First-principles data

H6KNaPt (space group P312, trigonal) by r2SCAN -> NN Pt–H separation 1.63 angstrom, NN Na–H separation 2.28 angstrom, NN K–H separation 2.64 angstrom
AgNb3Se6 (space group P6_3/mcm, hexagonal) by r2SCAN -> NN Nb–Se separation 2.60 angstrom, NN Ag–Se separation 2.79 angstrom
Ca2Zn2Ga (space group C2/c) by r2SCAN -> Zn–Zn nearest-neighbor distance 2.57 angstrom, NN Zn–Ga separation 2.62 angstrom, NN Ca–Zn separation 3.06 angstrom
Li2NiCr3O8 (space group R-3m) by r²SCAN+U -> NN Cr–O separation 1.91 angstrom, NN Li–O separation 1.92 angstrom, NN Ni–O separation 2.02 angstrom
Bi3Ca2Sr3 (space group P6_3/mcm, hexagonal) by r²SCAN+rVV10 -> NN Sr–Bi separation 3.28 angstrom, NN Ca–Bi separation 3.44 angstrom
CrK2O4Rb (space group Fmm2, orthorhombic) by r²SCAN+U -> NN Cr–O separation 1.70 angstrom, NN K–O separation 2.58 angstrom, NN Rb–O separation 2.92 angstrom
Br3C2Ce4I2 (space group C2/m, monoclinic) by r²SCAN+rVV10 -> C–C nearest-neighbor distance 1.41 angstrom, NN Ce–C separation 2.28 angstrom, NN Ce–Br separation 2.97 angstrom, NN Ce–I separation 3.22 angstrom
Ba2CrO6Zr (space group I4/mmm, tetragonal) by r²SCAN+U -> NN Cr–O separation 1.92 angstrom, NN Zr–O separation 2.09 angstrom, NN Ba–O separation 2.85 angstrom